DFT results

missing O atom with N added, near the boundary of amorphous Al2O3 on amorphous InGaZnO4, depth in a-Al2O3 = 0.6 Å, relative to interface 1 by DFT-HSE06 (remark: one site in one model; the passivant doesn't stay bonded at the defect; includes a wider rearrangement of the stack; an unsure charge correction; its depth differs with its charge; this method missed its lab check) → ε(+5/-1) − E_VBM, a-InGaZnO4 1.95 eV
gallium substituting for silicon near the interface of amorphous SiO2 on amorphous InGaZnO4, 5.7 Å deep in the a-SiO2 layer measured from interface 1, bonded to 4 O by TASK (remark: one site in one model; one charge is only metastable; involves a charge at which the stack's own anions bond to each other; the same calculation in HSE06 missed its lab check) → ε(+1/0) − E_VBM, a-InGaZnO4 -1.42 eV